First-principles data

monoclinic HfO2(-111) hydroxylated to 2.3 bridged and 2.3 terminal OH groups/nm², surface Hf atom (bonded to 6 O, and to Cl of the adsorbate; 1.9 Å below the adsorbate-free surface's top heavy atom; one of 2 alike) beside reacted PCl3 (split into Cl2P (on Hf and O) and Cl (on Hf)), coverage 0.76 per nm² by r2SCAN ΔSCF on r2SCAN+rVV10 geometries (remark: its lab check passed, but had no case like this; its calibration, in a metal, may not carry over; other products may be lower; less sure for a transition metal in a compound) -> Hf 4f7/2 binding energy (referenced to the vacuum level of the adsorbate-free surface, calibrated to one measured line) 21.35 eV